Compound	System	Functional	Remark	Isotropic Si-29 hyperfine coupling of the atom with the most spin (charge state +1) [MHz]
an O vacancy near the interface of orthorhombic Hf0.5Zr0.5O2(100) on amorphous SiO2	2.1 Å into the amorphous SiO2 from interface 2, at a site bonded to 2 Si	HSE06	one site in one model; this method missed its lab check	-216.6